Calculated properties

Q: What does rev-vdW-DF2 give for Al adlayer on the Ru(10$\bar{1}$5) surface (A = 1.35 nm²)?
A: The Φ(θ = 0.7 nm⁻²) is 4.82 eV, the average Bader charge per adsorbate at a coverage of 0.7 nm⁻² is 1.12 e, the Φ(θ = 3.0 nm⁻²) is 4.77 eV, the average Bader charge per adsorbate at a coverage of 3.0 nm⁻² is 1.06 e, the Φ(θ = 5.9 nm⁻²) is 4.54 eV and the average Bader charge per adsorbate at a coverage of 5.9 nm⁻² is 1.05 e.

Q: What does rev-vdW-DF2 give for NO adsorbed on Mo(321) (A = 1.11 nm²) (remark: the surface itself rearranges)?
A: The Φ(θ = 11.7 nm⁻²) is 6.28 eV and the average Bader charge per adsorbate at a coverage of 11.7 nm⁻² is -1.12 e.

Q: What does RPBE//r2SCAN+rVV10 give for Ir(111) + 11.8 S/nm² (adsorbed on the bare surface) (cell area 0.76 nm²) (remark: a rebuilt layer, which a real surface needn't reach; r2SCAN+rVV10 missed its lab check on level shifts)?
A: The E$_{vac}$ − E$_{F}$ is 4.69 eV and the shift in work function (ΔΦ) caused by the surface modification is -0.67 eV.